Computed values

r2SCAN gives a Mo interstitial defect (Mo(i)) in alpha-Al2O3 [R-3c] (net spin 1 μB at charge +1 and 0 μB at charge 0) a configuration-coordinate difference ΔQ between the q = +1 and q = 0 equilibrium geometries of 0.99 amu^½ Å and a maximum atomic displacement between charge states +1 and 0 of 0.06 Å.
r2SCAN predicts that the Nb-Si pair (Nb(Hf)–Si(Hf)) in monoclinic HfO2 (net spin 2 μB at charge -1 and 1 μB at charge -2, in a metastable form at charge -2) has a configuration-coordinate difference ΔQ between the q = -1 and q = -2 equilibrium geometries of 2.17 amu^½ Å and a maximum atomic displacement between charge states -1 and -2 of 0.11 Å.
DD-r2SCAN gives the Mg-Ti pair (Mg(Si)–Ti(Si)) in 4H-SiC (on the quasi-cubic site of Si and the quasi-cubic site of Si, net spin 2 μB at charge 0 and 1 μB at charge -1) (remark: the spin is unsure) a configuration-coordinate difference ΔQ between the q = 0 and q = -1 equilibrium geometries of 0.75 amu^½ Å and a maximum atomic displacement between charge states 0 and -1 of 0.07 Å.